Simulation summary

1. yttrium scandium aluminum nitride YSc2Al3N6 in C2, monoclinic, neutral H in an interstitial position (H_i), 36-atom supercell, elemental reference states: LDA (remark: doubtful: it includes the strain energy of another functional's geometry) defect formation energy 0.96 eV
2. WMoS4 in P-6m2, neutral W-on-Mo antisite, 24-atom cell, from the pure elements: PBE+D3(BJ) defect formation energy 0.15 eV
3. Ba2SrHfTi2O9 in P3m1, trigonal, neutral native Sr interstitial (Sr_i), 30-atom supercell, elemental reference states: WC (remark: doubtful: it includes the strain energy of another functional's geometry) defect formation energy 3.82 eV
4. In3GaSe4 in P3m1, neutral O interstitial, 32-atom cell, from the pure elements: r2SCAN+rVV10 defect formation energy -0.63 eV
5. MgPbSeTe in R3m, rhombohedral, neutral Te vacancy (V_Te), 28-atom supercell, elemental reference states: r2SCAN defect formation energy 1.92 eV
6. Ga2AsBi in P-4m2, neutral As vacancy, 32-atom cell, from the pure elements: PBEsol+D3(BJ) (remark: doubtful: it includes the strain energy of another functional's geometry) defect formation energy 2.94 eV
7. ordered InP0.5Sb0.5 in P3m1, trigonal, neutral In vacancy (V_In) (next to 1 P and 3 Sb), 36-atom supercell, elemental reference states: PET-OMAD-S (machine-learned potential) defect formation energy 1.71 eV
8. TiTaCN in R3m, rhombohedral, neutral Ta vacancy (V_Ta), 28-atom supercell, elemental reference states: r2SCAN (remark: doubtful: it includes the strain energy of another functional's geometry) defect formation energy 2.57 eV
9. hafnium tin selenide HfSn2Se6 in C2/m, monoclinic, neutral native Se interstitial (Se_i), 27-atom supercell, elemental reference states: LDA (remark: doubtful: it includes the strain energy of another functional's geometry) defect formation energy 0.81 eV
10. Nb2CN in P-3m1, neutral C vacancy, under +2% of biaxial strain in the (0001) plane, 36-atom cell, from the pure elements: PET-OMat-S (machine-learned potential) defect formation energy 1.03 eV
11. SrPbGe2O6 in P4/mmm, tetragonal, neutral O vacancy (V_O) (site 1 of 2), 30-atom supercell, elemental reference states: vdW-DF-cx (remark: doubtful: it includes the strain energy of another functional's geometry) defect formation energy 3.79 eV
12. ordered In0.75Ga0.25P0.5As0.5 in Pmm2, orthorhombic, neutral In on the P site (In_P) (next to 2 Ga and 2 In), 32-atom supercell, elemental reference states: PBE (remark: doubtful: it includes the strain energy of another functional's geometry) defect formation energy 2.35 eV
13. ZrTa2C3 in P-3m1, neutral C vacancy (next to 3 Ta and 3 Zr), 24-atom cell, from the pure elements: PET-MAD-S 1.6 (machine-learned potential) defect formation energy 1.30 eV
14. zinc cadmium telluride ZnCd5Te6 in P31m, trigonal, neutral Zn on the Cd site (Zn_Cd) (site 2 of 2), 36-atom supercell, elemental reference states: r2SCAN+D4 (remark: doubtful: it includes the strain energy of another functional's geometry) defect formation energy 0.02 eV
15. BiSb3Te6 in Cm, monoclinic, neutral Te vacancy (V_Te) (site 2 of 6), 30-atom supercell, elemental reference states: RPBE+D3 (remark: doubtful: it includes the strain energy of another functional's geometry) defect formation energy 1.63 eV
16. SrPd3O4 in Pm-3n, neutral Sr vacancy, 32-atom cell, from the pure elements: PBEsol defect formation energy 6.83 eV